First-principles data

non-crystalline CaMgSi2O6, reaction Ca-O + H2 → Ca-H + H-O of one molecule with one Ca-O bond, at one 2.24 Å bond picked for a low transition state, with the attacked Ca bonded to 5 O, and the leaving O to 1 Si, 1 Mg and 1 Ca at angles of 99° and 107° to the bond | PBE0-D3(BJ) on r2SCAN+rVV10 geometries (remark: not checked against measurements; a learned potential made the glass; other bonds change too; the search is unsure in glasses with a metal) | insertion energy of the intact molecule from the gas phase to a site beside the bond in the empty glass 0.03 eV
silicon (Si), Co_i, charge 0, spin 1/2, about D3d symmetry, nucleus: Si with 4 Si at 2.36 Å, 5.9 Å from the atom with the most spin, mean of 12 alike | PBEsol on HSE06 geometries (remark: not HSE06's ground state; another electronic state than HSE06's; not a gapped ground state in this method) | net unpaired spin inside the atomic Voronoi polyhedron 0.006 electrons
Mo(acac)2 adsorbed on Mo(111), acac: acetylacetonate | RPBE//rev-vdW-DF2 (remark: the same calculation in rev-vdW-DF2 missed its lab check) | formation energy ΔE_f with respect to solid molybdenum and gaseous CH4, H2O and H2 9.99 eV
Mo3Al in Pm-3n, Ga on Al's site, rich limits set by the pure elements or spontaneous vacancies, ignoring other compounds | RPBE on r2SCAN geometries (remark: not checked against measurements) | Ga impurity formation energy in the Mo-rich limit, referenced to bulk Ga -0.60 eV | Ga impurity formation energy in the Al-rich limit, referenced to bulk Ga 0.32 eV
N vacancy with 2 F atoms added near the interface between Si3N4 and the polar faces of GaN, interface 1 (Si3N4 on Ga-polar GaN(0001)), 1.4 Å into the GaN | HSE06 hybrid DFT (remark: one site in one model; the defect moves or rebonds away from this site) | integrated spin density in charge state 0 1 μB | max. Hirshfeld spin per atom (Ga, q = 0) 0.34 μB
hydroxylated hexagonal La2O3(0001) with a surface OH concentration of 10.0 × 10¹⁴ cm⁻², reaction OH* + H2S → SH* + H2O (surface group's replacement), periodic surface cell, 1.20 nm² | HSE06-D3(BJ)//r2SCAN+rVV10 (remark: not checked against measurements; no saddle was found; the barrier from the intact adsorbed state is unknown; the product isn't quite the equation's) | overall energy barrier including desorption (largest rise from any state to a later one) 0.32 eV
amorphous In-Ga-Zn-O (In:Ga:Zn = 1:4:1), O atom (bonded to 2 In and 2 Zn at 1.96 to 2.26 Å), quenched, defect-free, sample ID 8 | r2SCAN with semicore states (remark: such values missed their lab check; a learned potential made the glass; the sign means little, as η is near 1) | ¹⁷O quadrupole coupling C_Q (eQV_zz/h) 1.93 MHz
Ti-O bond breaking by H2O in the water-solvated Ti(OH)3-OTi(OH)3 cluster model of TiO2, model with 6 extra explicit waters, bond hydrolysis in pure water | ωB97M-V/SMD//B3LYP-D4 (remark: this method missed its lab check; the metal has fewer neighbors than in many solids, so may react far more easily than its film; the metal may hold too few waters; ωB97M-V's barriers on metals are below measured ones; forms with a further bridge, which can be much lower, were left out) | overall free-energy barrier ΔG‡ (25 °C, largest climb from the reactants or any earlier minimum) 33.4 kJ mol⁻¹ | base-10 logarithm of the per-bond Eyring rate (s⁻¹) in neat water at 25 °C 7.0
protolysis reaction ScBr3(g) + (CH3)3CNH2(g) → Sc((CH3)3CNH)Br2(g) + HBr(g) | r2SCAN-D4//ωB97X-D3(BJ) (remark: the same calculation in ωB97M-V missed its lab check on transition metals' reaction enthalpies) | ΔH_r(T = 298 K) 82.9 kJ mol⁻¹
a-SiO2 with 2.1 OSiMe3/nm² and 2.1 OH/nm², C atom (in C5H9N2, which has no bond to the surface; bonded to H and 2 N) of reacted 1,3-dimethylimidazol-2-ylidene (turned into C5H9N2 (with H from the slab, with no bond to the surface)), at a coverage of 0.69/nm² | r2SCAN+rVV10 (remark: one small patch, and a learned potential made the glass; the surface is metastable, as it has a lower form; other products may be lower) | r(C-H) 1.10 Å | r(C-N) 1.33 Å | height above the topmost non-hydrogen atom of the adsorbate-free surface -1.6 Å
the reaction CH3CH2I* → CH3CHI* + H* on Ir(111) precovered with 1.9 (Cp) per nm², 1.61 nm² cell | harmonic transition-state theory on RPBE//rev-vdW-DF2 (remark: the layer has a lower arrangement that the search missed; any barrier to entering the layer is left out; further bonds break past the saddle) | log10 of the reactive uptake coefficient at 300 °C, excluding site blocking by the layer -17.3
amorphous In-Zn oxide (In:Zn = 1:1), H atom (neighbours Zn at 1.70 Å (which has 3 O), In at 2.01 Å (5 O); nearest O at 2.73 and 2.80 Å) at an O vacancy holding two H (charge +2; as one H on metal and a hydroxyl; the missing O was bonded to 2 In and 2 Zn; nearest metals Zn at 1.9 Å, In at 2.1 Å, Zn at 2.6 Å, In at 3.0 Å and In at 3.6 Å) | r2SCAN meta-GGA (remark: such values missed their lab check, which had only other elements; a learned potential made the glass) | NQCC C_Q for ²H 0.050 MHz | asymmetry parameter of the nuclear quadrupole interaction 0.29
zirconium disilicide (ZrSi2) in Cmcm, (010) slab, C49 structure, axes c < a < b, 22.3 Å slab, with a stepped cut in a cell of 3.67 × 7.37 Å | r2SCAN meta-GGA | work function (the lower of its 2 distinct values) 4.47 eV | work function (the higher of its 2 distinct values) 4.86 eV
a 5-atom Fe cluster on TiN(111), with a full layer of F in the places of the next N, lowest form found, unreacted with the surface | r2SCAN+rVV10 (remark: this method missed its lab check; a larger cell may hold a lower, longer shape; rests on an intact structure that is metastable against reacting with the surface; an idealized termination) | energy gain per atom on clustering of isolated adatoms (positive if clustering is favorable) 1.74 eV | energy to remove one atom from the cluster as an isolated adatom 2.82 eV | formation energy per atom relative to the bulk metal 2.56 eV | E_bind per atom, free-atom reference (positive = stable) 2.32 eV | binding energy relative to separate adsorbed clusters of 3 and 2 atoms (positive if bound) 4.16 eV
InSb (F-43m) with Mg on 6.25% of the In sites (9.0×10²⁰ cm⁻³), periodic array of neutral dopants, at the undoped r2SCAN+rVV10 lattice, no spin-orbit coupling | LAK on r2SCAN geometries (remark: not checked against measurements) | E_VBM − E_F of the pure host at equal hole concentration with a homogeneous compensating background charge 0.303 eV
a free-standing (001) film of 6 cation layers cut from monoclinic (P21/c) Hf0.5Zr0.5O2, Hf and Zr in alternate planes, 2×1 cell, bare, doped with 1 La for Hf and 1 interstitial H per 53 Å² cell, dopants in the middle layers | r2SCAN+rVV10 (remark: not checked against measurements) | average effective coordination number of La 6.9 | average bond length around lanthanum 2.408 Å | average Bader charge of La 2.15 e | distance between the closest pair of La and H atoms 2.77 Å | average change in bond vectors far from the dopants 0.07 Å
aqueous ligand substitution [NbO(C2O4)(OH)(H2O)2] + C2H2O4 → [NbO(C2HO4)(C2O4)(H2O)2] + H2O, ligand, in any protonation state: oxalate | ωB97M-V/SMD//B3LYP-D4 with no outer waters (remark: not checked against measurements, and ωB97M-V/SMD's mean absolute error on binding constants is 9.3 log units) | logarithmic equilibrium constant log K at 25 °C 0.4 | standard-state reaction Gibbs free energy (25 °C) -2.3 kJ mol⁻¹
amorphous In-Ga-Zn-O (In:Ga:Zn = 3:2:1), O atom (bonded to 1 In, 1 Ga and 1 Zn; 2.96 Å from the defect) at an O vacancy (charge 0; the missing O was bonded to 2 In, 1 Ga and 1 Zn; nearest metals Ga at 1.5 Å, In at 2.1 Å, In at 2.6 Å, Zn at 2.9 Å and Zn at 3.0 Å) | r2SCAN meta-GGA (remark: not checked against measurements; a learned potential made the glass; with the core hole its sign may differ) | initial-state O 1s core-level shift (CLS) from the mean O binding energy in the defect-free film -0.12 eV | defect-induced initial-state shift in the O 1s binding energy of the same atom -0.19 eV
Pt(111)/w-Al0.67Sc0.33N(0001)/Pt(111) capacitor in short circuit, 8 cation planes thick, ordered alloy with zigzag chains of the rarer cation, fcc Pt strained to fit the film, abrupt single-domain model, with Sc in place of all the outermost cations at its top interface | PBEsol on r2SCAN+rVV10 geometries (remark: not checked against measurements) | E_up − E_down per unit area -0.59 J/m²
HZO (HfZrO4) in Pc, Si_Hf, net magnetization 0 μB (q = 0), 1 μB (q = -1), metastable geometry for q = -1 | HSE06 hybrid DFT (remark: it has rearranged away from the named sites) | mass-weighted displacement ΔQ between charge states 0 and -1 2.16 amu^½ Å | maximum atomic displacement between charge states 0 and -1 0.20 Å
N_O near the a-Al2O3/a-InGaZnO4 interface, 2.7 Å from interface 2 on the amorphous InGaZnO4 side | r2SCAN meta-GGA (remark: one site in one model; the glass itself may hold the carrier; the defect moves or rebonds away from this site; an unsure charge correction; the same calculation in HSE06 missed its lab check) | +5/+4 trap level above the valence band edge of amorphous InGaZnO4 0.49 eV
hydroxyl-covered (0001) plane of α-phase Al2O3 with 15.3 × 10¹⁴ bridging OH groups per cm², ordered monolayer of the aminosilane C16H34F3NSi (O-H* + R-SiMe2(NMe2) → O-SiMe2R* + HNMe2, R = 12,12,12-trifluorododecyl) | BEEF-vdW on rev-vdW-DF2 geometries (remark: not checked against measurements; a small difference, which magnifies errors) | ΔE per added molecule (2.04 → 2.56 molecules/nm², ΔE < 0 favorable) -0.5 eV | ΔE per added molecule (2.56 → 3.41 molecules/nm², ΔE < 0 favorable) 3.8 eV
bare rutile GeO2(110), ordered monolayer of the phosphonic acid C4H11O3P (R-PO(OH)2 → RPO3H* + H*, R = butyl, H* on a surface anion), 4.2 molecules per nm², 3 per cell | optB88-vdW on rev-vdW-DF2 geometries (remark: this kind of calculation missed its lab check; sensitive to the slab's thickness; such changes were mostly too negative; not every molecule is bonded to the surface; protons moved, so the layer isn't quite the equation's product) | coating-induced work function change Δφ from the vacuum level shift under flat-band conditions -2.65 eV
reaction Ru(cymene)(chd)* → Ru(cyclo[CH2CHCHCHCHCH])(cymene)* + H* on Ru(10-15) precovered with 5.9 CO per nm², 1.69 nm² cell, chd: 1,3-cyclohexadiene, cymene: p-cymene | harmonic transition-state theory on r2SCAN+rVV10//rev-vdW-DF2 (remark: the same calculation in rev-vdW-DF2 missed its lab check on clean surfaces' barriers; the barrier may be too high, as the path starts above the reactants' lowest state; any barrier to entering the layer is left out; may be too fast, as any rise to the separated fragments isn't counted) | log10 of the reactive uptake coefficient at 300 °C, excluding site blocking by the layer 0.0
reaction [Ir(H2O)6]³⁺ + C3H3N2⁻ ⇌ [Ir(C3H4N2)(OH)(H2O)4]²⁺ + H2O in aqueous solution, ligand, in any protonation state: imidazole | ωB97M-V/C-PCM//B3LYP-D4 with no outer waters (remark: the same calculation in ωB97M-V/SMD missed its lab check) | log10 of the complex formation constant at 25 °C 44.6
ditantalum nitride (Ta2N) in P-31m, Cd impurity, Δμ_i ≤ 0 and vacancy E_f ≥ 0 as the only bounds on the rich limits, no limits from other compounds | PBEsol on r2SCAN geometries (remark: the same calculation in r2SCAN missed its lab check) | equilibrium activation energy Q for diffusion via Ta vacancies in the Ta-rich limit, measured from its lowest-energy site 6.33 eV | activation energy for Ta-vacancy-mediated diffusion at equilibrium under N-rich conditions, referenced to the most stable site 4.75 eV
adsorbate-free Ta(110) surface, ordered monolayer of the phosphonic acid C12H24F3O3P (R-PO(OH)2 → RPO3H* + ½ H2, R = 12,12,12-trifluorododecyl), 3.72 × 10¹⁴ molecules/cm², 2 per cell | rev-vdW-DF2 (remark: this kind of calculation missed its lab check; such tilts were far too large) | mean chain tilt from the substrate normal 47.5 °
gas-phase ZrH3Cl···AlH3 adduct formed prior to ligand exchange to ZrH4 and AlH2Cl, singlet state | ωB97M-V//ωB97X-D3(BJ) (remark: not checked against measurements) | ΔH(298 K) relative to separated reactants -183.9 kJ mol⁻¹
silver interstitial in amorphous Si2N2O, q = +1, mean over supercells | r2SCAN meta-GGA (remark: not checked against measurements; a learned potential made the glass; the guest binds to a flaw of the glass in some cells) | energy barrier to migrate 10 Å from the most stable site 2.37 eV
gaseous AlF3(PMe3), name: trifluoro(trimethylphosphine)aluminium | CCSD(T)//ωB97X-D3(BJ) (remark: not checked against measurements; the ion is at best metastable) | vertical detachment energy of the anion (weakly bound fragments) 2.42 eV
MoF6 on Si-precovered (8.9 nm⁻²), Si-terminated Mo3Si(110), cell cross-section 1.35 nm^2 | rev-vdW-DF2 | total net Bader charge summed over the adsorbate atoms -1.57 e | work function change upon adsorption, ΔΦ 0.65 eV | highest harmonic wavenumber of the adsorbate 688 cm^-1
isolated Y adatom on Ni(111) | r2SCAN+rVV10 (remark: this method missed its lab check on metal adatoms) | E_b of the adatom relative to the free atom (negative = bound) -5.754 eV